Simulation summary

Compound; Symmetry; Theory; Formation energy from the elements [eV/atom]
InGa2PAs2; Imm2; PET-OMAD-S (machine-learned potential); -0.3
Hg5ZnSe2Te4; P3m1; r2SCAN; -0.3
scheelite ScVO4; -; r2SCAN; -3.1
KRb2Cu3As2; R-3m; r2SCAN; -0.4